compound  symmetry  system  functional  remark  result
Hf₂ZrS₂Se₄  #164  Nb(Zr) defect, on 1 of 4 sublattice sites  r²SCAN+D3(BJ)  -  computed gap between filled and empty levels 0.000 eV
intermetallic BaSrMgPd  #160  -  vdW-DF3-opt1  -  density of states within about 0.4 eV of the Fermi level 0.776 states/eV per atom
intermetallic IrAl₂  #63  (001)-oriented surface, film 7.1 angstroms in thickness  MACE-MPA-0 (machine-learned potential)  -  surface energy 1.40 J/m²
Ca2PtSi  R3m  neutral Ca vacancy (site 1 of 2), 28-atom cell, from the pure elements  r²SCAN  -  formation energy 2.50 eV
V3Ru  Cmcm  (001) surface, 8.4 Å film  r²SCAN+SOC  -  density of states within about 0.2 eV of the Fermi level 0.997 states/eV per atom
intermetallic MnNi₂Al₄  #166  neutral Va(Mn) defect, 28-site supercell, all Δμ = 0 relative to the elemental phases  HSE  doubtful: it includes the strain energy of another functional's geometry  formation energy 0.26 eV
Pt6Ge3Si  Amm2  (010) surface, 3.5 Å film  r²SCAN  -  surface energy 0.85 J/m²
Ba4SnP  P4/mmm  neutral Sn vacancy, 24-atom cell  r²SCAN  -  mean outward shift of the defect site's first shell of neighbours 0.079 Å; largest shift of a host atom 0.083 Å
intermetallic NbWMo₄  #35  (010)-oriented surface, film 11.2 angstroms in thickness  GGA-PBEsol  -  surface energy 3.09 J/m²
Na₂CdSiSe₂S₂  #5  -  LDA  -  hole mass (harmonic mean over directions) 0.721 m_e; energy of mixing from Na2CdSiSe4 and Na2CdSiS4 in the I-42m structure 3.153 meV/atom
intermetallic CrZn₄  #87  (110)-oriented surface, film 12.6 angstroms in thickness  HSE  doubtful: it includes the strain energy of another functional's geometry  surface energy 0.94 J/m²
VPtSe4  -  sheet  GGA-PBEsol  doubtful  work function 4.62 eV